We ran r2SCAN on r2SCAN+rVV10 geometries on an N atom (bonded to 2 C and Sn, and to Zn of the surface) of intact adsorbed Sn(NMe2)4 on bare amorphous InGaZnO4 (coverage 0.86 per nm²) (remark: one small patch, and a learned potential made the glass) and found that its Bader charge of N (ground state) is -1.21 e, its Bader charge of N (with the core hole, counting its charge) is -1.18 e and its adsorbate's gain of Bader electrons with the core hole (which overstates the charge transfer) is 0.27. We ran transition-state theory on rev-vdW-DF2//r2SCAN+rVV10 on the reaction Zn(CH3)2(g) + H* → ZnCH3* + CH4(g) (exchange with a surface group; the molecule's C atom bonds to the surface group's H atom, and the rest of the molecule stays on the surface) at a surface P atom on H-covered GaP(001), 2×2 reconstructed (one H atom per surface dimer, 1.18 nm² supercell) (remark: not checked against measurements) and found that its log10 of the rate of crossing the barrier in s⁻¹ (from the gas at 1 Torr, per free site, 400 °C) is -2.6, its log10 of the rate of crossing the barrier in s⁻¹ (from the gas at 1 Torr, per free site, 550 °C) is -1.8, its log10 of the rate of crossing the barrier in s⁻¹ (from the gas at 1 Torr, per free site, 700 °C) is -1.2, its log10 of the rate constant of crossing the barrier in s⁻¹ (from the adsorbed state, 400 °C) is 5.8, its log10 of the rate constant of crossing the barrier in s⁻¹ (from the adsorbed state, 550 °C) is 7.0 and its log10 of the rate constant of crossing the barrier in s⁻¹ (from the adsorbed state, 700 °C) is 7.8. When Li (single atom) / pristine free-standing graphene (at its landing site) is calculated with r2SCAN+rVV10, the Bader charge of Li is 0.92 e and the shortest Li-C distance is 2.24 Å. When gaseous Ti(C4H12AsClN2)(NMe2)Cl3 (C4H12AsClN2 has SMILES CN(C)[As](Cl)N(C)C) (from the crystal with space group P21/c, 4 formula units per primitive cell) is calculated with r2SCAN on an unrelaxed geometry taken from a crystal, the energy of the S = 1 state relative to the S = 0 state is 205 kJ/mol. When gaseous RhCp(CO)(N2)⁻ (doublet, in loosely held pieces, anion of: carbonyl(cyclopentadienyl)(dinitrogen)rhodium) is calculated with ωB97X-D3(BJ), the Hirshfeld charge on the Rh atom is 0.02 e and the Hirshfeld spin population on the Rh atom is 0.77. When a surface O atom (bonded to 2 Hf, and to B of the adsorbate; level with the adsorbate-free surface's top heavy atom) beside reacted B2H6 (rearranged) on bare monoclinic-phase HfO2 (-111) substrate (areal coverage of 0.76 per square nanometer) is calculated with HSE06 ΔSCF on r2SCAN+rVV10 geometries (remark: its lab check passed, but had no case like this; other products may be lower), the core-level O 1s binding energy (from the vacuum level of the adsorbate-free surface, calibrated to one measured line) is 536.17 eV and the core-level O 1s binding-energy shift (relative to the substrate's own line) is 0.69 eV. We ran PBE0-D3(BJ)//ωB97X-D3(BJ) on the gas-phase dissociative ionization e⁻ + iPrOH → (CH3)2COH⁺ + H + 2 e⁻ (parent molecule: isopropanol) and found that its thermochemical threshold energy at 0 K is 9.92 eV. We ran r²SCAN on the (N(O) + Ga(Al)) complex in sapphire (alumina) (charge -1, atom: N with 3 Al at 1.82 to 1.90 Å and 1 Ga at 1.83 Å, part of the defect) and found that its Bader charge of N (ground state) is -2.11 e. We ran RPBE ΔSCF on r2SCAN+rVV10 geometries on a Cl atom (bonded to Zr, and to Ru of the surface; one of 4 alike) of intact adsorbed ZrCl4 on RuAl(110) (clean surface) (areal coverage of 1.00 per square nanometer) (remark: not checked against measurements) and found that its core-level Cl 2p3/2 binding-energy shift (relative to Cl bonded to Zr in gaseous ZrCl4, after adding the adsorbate-free surface's work function) is -2.76 eV. We ran ωB97X-D3(BJ) on gaseous InMe(OSiMe3) (name: methyl(trimethylsiloxo)indium) and found that its In-C distance (center to ligand) is 2.188 Å, its In-O distance is 2.005 Å and its C-In-O angle is 111 degrees. We ran ωB97M-V/SMD//B3LYP-D4 on the aqueous cleavage of the Si-H bond of Si(SiH3)F2-H (a cluster model of silicon) by water (3 further explicit waters, in pure water, associative path) (remark: this method missed its lab check) and found that its Gibbs energy of the reactant complex relative to the separated reactants (25 °C) is 17.8 kJ/mol, its Gibbs energy of the first transition state relative to the separated reactants (Si-O forms and 2 H transfers, 25 °C) is 47.7 kJ/mol, its Gibbs energy of the intermediate relative to the separated reactants (adduct, 25 °C) is 24.9 kJ/mol, its Gibbs energy of the second transition state relative to the separated reactants (Si-H breaks and H transfer, 25 °C) is 64.4 kJ/mol and its Gibbs energy of the product complex relative to the separated reactants (25 °C) is -81.0 kJ/mol. We ran rev-vdW-DF2 on TaNBr3/ε-TaN(10-11) (N-terminated surface) (remark: this method missed its lab check) and found that its formation energy (against Ta(s), HBr(g), NH3(g) and H2(g)) is -7.50 eV. When the reaction Al(CH3CH(CH2)CH3)2(EtCp)* → Al(CH3CH(CH2)CH3)(EtCp)* + CH3CH(CH2)CH3* on Al/Ni-terminated NiAl(110) is calculated with rev-vdW-DF2 (remark: this method missed its lab check), the activation barrier from the adsorbed reactant is 0.16 eV and the energy of the transition state relative to the gas-phase reactant is -1.07 eV. We ran r²SCAN on a Ga atom (bonded to 4 O; 3.97 Å from the defect) at an O vacancy holding two H (charge 0; as two H on metals; the missing O was bonded to 1 In and 2 Ga; nearest metals Ga at 1.8 Å, In at 2.1 Å, Ga at 2.5 Å, Zn at 3.3 Å and Ga at 3.4 Å) in non-crystalline In–Ga–Zn oxide with [In]:[Ga]:[Zn] = 2:3:1 (remark: such values missed their lab check; a learned potential made the glass) and found that its quadrupole coupling C_Q of ⁷¹Ga is -12.6 MHz and its field-gradient asymmetry η is 0.82. When a parallel bilayer of MoS2 in AbA AbA stacking (at -1% biaxial strain, sites lettered from the bottom, anions in capitals) is calculated with r2SCAN+rVV10 (remark: not checked against measurements), the energy relative to AbA BcB stacking is 65.91 meV per unit cell and the interlayer spacing between the facing atomic planes is 3.716 Å. When a two-atom system of uncharged La and Lu in free space (pair energy minus the sum of the isolated-atom energies, lowest state found) is calculated with scalar-relativistic LDA (remark: not checked against measurements), the interaction energy (2.6 Å apart) is -2.342 eV. When protonation of adsorbed acac by N2H4* to form Hacac* and NH2NH* on Mo(110) (Hacac: acetylacetone (enol), acac: acetylacetonate) is calculated with RPBE//rev-vdW-DF2 (remark: a lower minimum lies just before the saddle), the activation barrier from the separately adsorbed reactants is 0.88 eV. When the reaction SiH4 → SiH3* + H* on clean (100) surface of Si0.5Ge0.5 with p(2×2) ordering of buckled dimers (1.22 nm² supercell) is calculated with r2SCAN+rVV10 (remark: one random arrangement of the alloy), the Si-Ge distance at the transition state (a bond that the reaction forms) is 2.81 Å, the H-Si distance at the transition state (a bond that the reaction forms) is 1.56 Å, the Si-H distance at the transition state (a bond that the reaction breaks) is 1.87 Å, the lower bound on the transition state's imaginary frequency is 175 cm-1 and the zero-point correction to the transition-state energy (relative to the separated reactants) is 0.01 eV. When an O atom (bonded to 1 Ga and 2 Zn; 2.49 Å from the defect) at an O vacancy holding one H (charge -1; as H on metal; the missing O was bonded to 1 Ga and 3 Zn; nearest metals Zn at 1.4 Å, Zn at 1.9 Å, Zn at 2.0 Å, Ga at 2.3 Å and Zn at 3.3 Å) in amorphous Ga-Zn oxide (Ga:Zn = 1:5) is calculated with r²SCAN (remark: not checked against measurements; a learned potential made the glass; it may ionize in a larger cell; metals trap two of the electrons, and in HSE06 such forms are almost never as stable as charge +1; without the cell's charged background, about 0.2 eV higher per unit of positive charge; with the core hole its sign may differ), the initial-state O 1s binding-energy shift (relative to its element's mean in the defect-free film) is -0.55 eV and the initial-state O 1s binding-energy shift (relative to the same atom without the defect) is -0.12 eV. When interstitial O (O(i)) diffusion in hafnium (Hf) (P6_3/mmc) (highest-energy TS for 3D migration, O neighbors: 3 Hf) is calculated with r²SCAN, the Bader charge of O is -1.39 e and the Bader volume of O is 11.0 Å³. When the reaction O-H* + MoCl5 → O-MoCl4* + HCl at a full inhibitor layer of butanethiol (bound by BuSH + OH* → C4H9S* + H2O; 4.1 per nm²), less one molecule per cell, on amorphous MoO3 with 4.1 OH per nm² (a model of molybdenum's native oxide) (1.46 nm² cell) is calculated with rev-vdW-DF2//r2SCAN+rVV10 (remark: not checked against measurements; one patch of a glass that a learned potential made), the reaction energy (from the separated reactants to the separated products) is -0.04 eV. We ran binary-encounter-Bethe (BEB) theory on Hartree-Fock orbitals with an ωB97M-V threshold on gaseous MeOCH2CH2OMe (name: 1,2-dimethoxyethane) (remark: not checked against measurements) and found that its total electron-impact ionization cross section at 70 eV is 13.6 Å², its total electron-impact ionization cross section at 100 eV is 13.6 Å², its total electron-impact ionization cross section at 200 eV is 11.2 Å², its total electron-impact ionization cross section at 500 eV is 6.75 Å² and its total electron-impact ionization cross section at 1000 eV is 4.13 Å². When Sb substituting for Si at the coincidence interface of tetragonal WSi2(110) with Ti-terminated TiN(111) (one solute atom per 0.71 nm², matched at 4:9 surface cells, rotated by 0.2°, TiN strained by 1.2% and 0.4%) is calculated with r²SCAN (remark: not checked against measurements; an idealized interface, with no sites tried inside the TiN; the conductor would break within itself first), the free-surface segregation energy from a substitutional site in bulk WSi2 (negative if bound) (solute on the TiN fracture surface) is -3.55 eV. We ran optB88-vdW//rev-vdW-DF2 on CH3F(a) → CH3(a) + F(a) on the Si-terminated (112) face of the tetragonal polymorph of WSi2 (remark: the same calculation in rev-vdW-DF2 missed its lab check) and found that its activation barrier from the adsorbed reactant is 0.45 eV and its energy of the transition state relative to the gas-phase reactant is 0.19 eV.